First-principles data

transition-state theory with Eckart tunneling on ωB97M-V//ωB97X-D3(BJ) run on gas-phase reaction MoH2Cp2 + Si(OH)2(OSiH3)2 → MoH(OSi(OH)(OSiH3)2)Cp2 + H2, second reactant: a molecular model of a geminal silanol; surface modeled: silica (remark: not checked against measurements) finished: log10 of the reaction probability per collision (100 °C, high-pressure limit) = -27.8, log10 of the reaction probability per collision (200 °C, high-pressure limit) = -23.4, log10 of the reaction probability per collision (300 °C, high-pressure limit) = -20.5, log10 of the reaction probability per collision (400 °C, high-pressure limit) = -18.4
transition-state theory with Eckart tunneling on ωB97M-V//ωB97X-D3(BJ) run on gas-phase formation of SiF3OCHO and HF from SiF4 and HCOOH by protonolysis (remark: this method missed its lab check on rates) finished: log10 of the reaction probability per collision (100 °C, high-pressure limit) = -11.6, log10 of the reaction probability per collision (200 °C, high-pressure limit) = -10.2, log10 of the reaction probability per collision (300 °C, high-pressure limit) = -9.3, log10 of the reaction probability per collision (400 °C, high-pressure limit) = -8.7
transition-state theory with Eckart tunneling on ωB97M-V//ωB97X-D3(BJ) run on gas-phase reaction Mo(MeCp)(CO)(NO) + cyclo[NHSiH2NHSiH2] → MoH(cyclo[NSiH2NHSiH2])(MeCp)(CO)(NO), second reactant: a molecular model of a silazane ring of two Si; surface modeled: silicon nitride (remark: not checked against measurements; a structure keeps a stray imaginary mode; overstated, as the saddle lies below the reactants; the pair may be trapped as a complex) finished: log10 of the reaction probability per collision (100 °C, high-pressure limit) = -4.1, log10 of the reaction probability per collision (200 °C, high-pressure limit) = -4.4, log10 of the reaction probability per collision (300 °C, high-pressure limit) = -4.7, log10 of the reaction probability per collision (400 °C, high-pressure limit) = -4.8
transition-state theory on optB88-vdW//r2SCAN+rVV10 run on a-Ta2O5 slab with 4.7 surface OH per nm², reaction O-H* + Hf(NMe2)4 → O-Hf(NMe2)3* + HNMe2 (Hf(NMe2)4 = tetrakis(dimethylamido)hafnium) at a full inhibitor layer of butanethiol (bound by BuSH + OH* → C4H9S* + H2O; 3.1 per nm²), less one molecule per cell,, at a gas pressure of 10 Pa, in a 1.27 nm² simulation cell (remark: not checked against measurements; an upper limit; one patch of a glass that a learned potential made; the slab has a lower form; with estimated vibrations) finished: log10 of the reaction probability per collision (250 °C) = 0.0
transition-state theory on optB88-vdW//r2SCAN+rVV10 run on clean Mo(110), reaction SiH3(NiPr2) → SiH2(NiPr2)* + H* (SiH3(NiPr2) = (diisopropylamino)silane) at a full inhibitor layer of (dimethylamino)trimethylsilane (bound by SiMe3(NMe2) → SiC5H14N* + ½ H2; 2.0 per nm²), less one molecule per cell,, at a gas pressure of 10 Pa, in a 1.54 nm² simulation cell (remark: not checked against measurements; an upper limit; with estimated vibrations) finished: log10 of the reaction probability per collision (250 °C) = 0.0
transition-state theory on optB88-vdW//r2SCAN+rVV10 run on a-SiO2 slab with 4.1 surface OH per nm², reaction O-H* + HfCp(NMe2)3 → O-Hf(C5H5)(NMe2)2* + HNMe2 (HfCp(NMe2)3 = (cyclopentadienyl)tris(dimethylamido)hafnium) at a full inhibitor layer of trimethoxy(propyl)silane (bound by Si(nPr)(OMe)3 + H* → SiC5H13O2* + CH4O; 2.8 per nm²), at a gas pressure of 10 Pa, in a 1.45 nm² simulation cell (remark: not checked against measurements; a higher saddle may lie on the way; no saddle was found; one patch of a glass that a learned potential made; the products lie above the transition state; the slab has a lower form; with estimated vibrations) finished: log10 of the reaction probability per collision (250 °C) = -30.4
transition-state theory on r2SCAN+rVV10 run on clean Ru(0001), reaction MoO2Cl2 → MoO2Cl* + Cl* at a full inhibitor layer of trimethoxy(propyl)silane (bound by Si(nPr)(OMe)3 → SiC6H15O3* + ½ H2; 1.9 per nm²), less one molecule per cell,, at a gas pressure of 10 Pa, in a 1.57 nm² simulation cell (remark: not checked against measurements; an upper limit; with estimated vibrations) finished: log10 of the reaction probability per collision (400 °C) = 0.0
transition-state theory with Eckart tunneling on ωB97M-V//ωB97X-D3(BJ) run on the gas-phase insertion SiH2Cl2 + SiH2 → SiH2ClSiH2Cl (remark: this method missed its lab check on rates; overstated, as the saddle lies below the reactants; may be far slower at low pressure) finished: log10 of the reaction probability per collision (100 °C, high-pressure limit) = -0.9, log10 of the reaction probability per collision (200 °C, high-pressure limit) = -1.7, log10 of the reaction probability per collision (300 °C, high-pressure limit) = -2.1, log10 of the reaction probability per collision (400 °C, high-pressure limit) = -2.5
transition-state theory with Eckart tunneling on ωB97M-V//ωB97X-D3(BJ) run on the gas-phase insertion TiBr4 + SiCl2 → Ti(SiBrCl2)Br3 (remark: this method missed its lab check on rates; part of the path wasn't followed, so the barrier may be higher; may be far slower at low pressure) finished: log10 of the reaction probability per collision (100 °C, high-pressure limit) = -9.1, log10 of the reaction probability per collision (200 °C, high-pressure limit) = -8.2, log10 of the reaction probability per collision (300 °C, high-pressure limit) = -7.7, log10 of the reaction probability per collision (400 °C, high-pressure limit) = -7.2
transition-state theory with Eckart tunneling on ωB97M-V//ωB97X-D3(BJ) run on vapor-phase conversion of Ru(CO)3 into RuH(CH3O)(CO)3 via CH3OH oxidative addition (remark: this method missed its lab check on rates; overstated, as the saddle lies below the reactants; may be far slower at low pressure) finished: log10 of the reaction probability per collision (100 °C, high-pressure limit) = -3.9, log10 of the reaction probability per collision (200 °C, high-pressure limit) = -4.2, log10 of the reaction probability per collision (300 °C, high-pressure limit) = -4.4, log10 of the reaction probability per collision (400 °C, high-pressure limit) = -4.5
transition-state theory with Eckart tunneling on ωB97M-V//ωB97X-D3(BJ) run on the gas-phase reaction Ru(tmm)(CO)2 + Si(OH)(CH3)(OSiH3)2 → RuH(OSi(CH3)(OSiH3)2)(tmm)(CO)2, second reactant: a molecular model of a silanol beside a methyl; surface modeled: a low-k organosilicate; tmm: trimethylenemethane (remark: not checked against measurements; in ωB97M-V at 300 °C it's limited by the product's own Gibbs energy, so only an upper bound; the pair has a much lower bound form, so the molecule may stay on the site instead; a species has a lower, rearranged form; needs a change of spin, so may be far slower; a species is a high-lying triplet, not what would really form) finished: log10 of the reaction probability per collision (100 °C, singlet path, high-pressure limit) = -24.8, log10 of the reaction probability per collision (200 °C, singlet path, high-pressure limit) = -20.8, log10 of the reaction probability per collision (300 °C, singlet path, high-pressure limit) = -18.1, log10 of the reaction probability per collision (400 °C, singlet path, high-pressure limit) = -16.2
transition-state theory on optB88-vdW//r2SCAN+rVV10 run on clean W(110), reaction Mo(PhEt)2 → C16H19Mo* + H* (by C-H scission; Mo(PhEt)2 = bis(ethylbenzene)molybdenum) at a full inhibitor layer of 3-hexyne (bound by hexyne → C6H9* + ½ H2; 3.4 per nm²), less one molecule per cell,, at a gas pressure of 10 Pa, in a 1.48 nm² simulation cell (remark: not checked against measurements; a structure isn't fully relaxed; with estimated vibrations) finished: log10 of the reaction probability per collision (250 °C) = -1.9